Calculated properties

Within r²SCAN, rhombohedral BaP2Pb2 [R3m] is found to have a net spin moment of 0.00 Bohr magnetons per atom.
Within r²SCAN, NaCu3Te2 [C2/m] is found to have a formation energy of -0.32 eV/atom.
trigonal LaMgNSe [P3m1] was studied in r²SCAN, where its max. k_t² equals 1.0 %, its piezoelectric charge coefficient d33 along the direction of its maximum equals 4.4 pC/N, its maximum longitudinal piezoelectric constant e33 equals 0.32 C/m², its maximum e31,f equals 0.43 C/m², its maximum longitudinal piezoelectric voltage coefficient equals 49.9 mV m/N and its maximum piezoelectric energy-harvesting FOM (e31,f)²/(ε_0ε_r) equals 1.4 GPa.
orthorhombic BNaPt [Cmce] was studied in r²SCAN, where its net spin moment equals 0.00 Bohr magnetons per atom.
Within r²SCAN, MgPtPb [F-43m] is found to have a plasma energy (minimum over polarisation directions) of 6.73 eV, a solar absorptance of a flat surface of 31 %, a plasmonic FOM (−Re ε/Im ε) at 633 nm of 1.91, a reflectance (633 nm) of 79 % and a luminous transmittance in daylight (10 nm film) of 57 %.
Within r2SCAN+rVV10, orthorhombic Cu2SiTe4Zn [Pmm2] is found to have an average volume per atom of 26.3 Å³ per atom.
Within r2SCAN+rVV10, rhombohedral Ga2MgSe4 [R-3m] is found to have a ν (strongest Raman line) of 87 cm-1, a Raman efficiency of the most intense line above 50 cm⁻¹ of 2974.9 10⁻⁹ per cm and steradian, a Raman efficiency summed over all non-longitudinal modes above 50 cm⁻¹ of 5966.8 10⁻⁹ per cm and steradian, a Raman peak area ratio A_strongest/A_total for non-LO modes above 50 cm⁻¹ of 50 % and a highest zone-centre vibrational wavenumber excluding the longitudinal-optical (LO) shift of 329 cm-1.
Within r2SCAN+rVV10, averaged at 300 K, rhombohedral AlCrO3 [R-3] is found to have an average effective mass of holes of 17.29 m_e.
tetragonal AcBe2CPt2 [I4/mmm] was studied in PBEsol, where its formation energy equals -0.52 eV/atom.
orthorhombic CsNa2PS4 [Pmn21] was studied in r2SCAN+rVV10, where its compression modulus equals 21 GPa.
rhombohedral HgO3Ti [R3c] was studied in r²SCAN, where its hydrostatic piezoelectric coefficient dh equals 26.4 pC/N, its algebraically smallest principal piezoelectric strain constant under a polar-axis field equals 5.9 pC/N, its highest piezoelectric charge constant in shear equals 117.8 pC/N and its maximum thickness-shear electromechanical coupling coefficient k² equals 38.4 %.
BeTiO3 [Amm2] was studied in r²SCAN, where its crystal density equals 2.97 g/cm3, its decomposition energy ΔEd (compound minus competing phases) equals 103 meV atom⁻¹ and its cohesive energy per atom equals 6.48 eV/atom.
Within DD-RSH-CAM, hexagonal HLi [P63/mmc] is found to have a calculated DD-RSH-CAM minimum direct gap minus fundamental gap of 1.38 eV.
orthorhombic K3NaNi2Se4 [Pmm2] was studied in r2SCAN+rVV10, where its low-frequency dielectric constant equals 11.2.
Within r²SCAN, tetragonal BeScSi [P4/nmm] is found to have a decomposition energy ΔEd (compound minus competing phases) of 109 meV atom⁻¹ and a density of states at the Fermi level of 0.59 per eV per atom.
cubic double perovskite Ba2O6WZn was studied in r²SCAN, where its high-frequency dielectric constant ε∞ equals 4.57, its lowest optical phonon frequency at Γ equals 120 cm-1, its maximum zone-center phonon frequency with LO-TO splitting equals 813 cm-1 and its average frequency of the IR-active modes equals 161 cm-1.
Within r2SCAN+rVV10, tetragonal BaCs2SnTe4 [I-42m] is found to have a conduction-band effective mass of 0.47 m_e.
Within r2SCAN+rVV10, orthorhombic B4BeLiN5 [Cmcm] is found to have a formation energy of -1.28 eV/atom.
monoclinic Ba2CdO6W [C2/m] was studied in HSE06, where its formation energy equals -2.42 eV/atom.
Within r²SCAN, Heusler Rh2SnTi is found to have an average volume per atom of 15.7 Å³ per atom.
orthorhombic BrCl2Cs [Pnma] was studied in r2SCAN+rVV10, where its crystal density equals 3.48 g/cm3, its decomposition energy ΔEd (compound minus competing phases) equals 10 meV atom⁻¹ and its cohesive energy per atom equals 2.55 eV/atom.
HoAg2In [Fm-3m] was studied in r²SCAN, where its crystal density equals 9.95 g/cm3, its decomposition energy ΔEd (compound minus competing phases) equals -33 meV atom⁻¹ and its density of states at the Fermi level equals 0.33 per eV per atom.
hexagonal CaPt2Si [P6222] was studied in r²SCAN, where its net spin moment equals 0.00 Bohr magnetons per atom.
Within r²SCAN, rhombohedral AsH3O3 [R-3] is found to have an average volume per atom of 11.1 Å³ per atom.